{"compound": "Mn3Al2Sn", "space_group": "P-3m1", "method": "LDA", "mean atomic volume [Å^3/atom]": 13}
{"compound": "Bi2STeBr2", "space_group": "P3m1", "system": "same cell size and shape as Bi2STeCl2", "method": "HSE06+D3", "remark": "without LO-TO splitting", "highest phonon wavenumber at q = 0 (without LO–TO splitting) [cm⁻¹]": 251}
{"compound": "ZrIrCoAl", "space_group": "F-43m", "system": "biaxial ε_∥ = -1.2%, (001) plane", "method": "HSE", "calculated bandgap energy [eV]": 0.0}
{"compound": "Ag2CdGeTe4", "space_group": "I-42m", "method": "r²SCAN", "remark": "without LO-TO splitting", "highest phonon wavenumber at q = 0 (without LO–TO splitting) [cm⁻¹]": 220}